Crystal, Space group, Method, Optical permittivity ε_opt, n, Birefringence magnitude, Below-gap reflectance, Electronic polarizability [Å³ per formula unit], max. polar LO freq. [cm^-1]
Sr2Ag2ZrS5, C2/m, DFT-r2SCAN, 7.13, 2.67, 0.321, 0.207, 36.1, 346